With r2SCAN meta-GGA, we obtain for ScNbCN [P-6m2] a lattice constant a of 3.130 Å, a c-axis length of 10.70 Å, a crystallographic density Dx of 5.999 g/cm^3 and an average nearest-neighbour interatomic distance of 2.238 Å. Calculations on TaW3Se8 (tantalum tungsten selenide) [Imm2] (+0.5% axial strain in the [100] direction) with r²SCAN+D3(BJ) yield a lattice constant a of 3.357 Å, a cell parameter along the b axis of 25.89 Å, a c-axis length of 5.778 Å, a crystallographic density Dx of 9.020 g/cm^3, an average nearest-neighbour interatomic distance of 2.538 Å and a shortest W nearest-neighbour distance of 2.528 Å.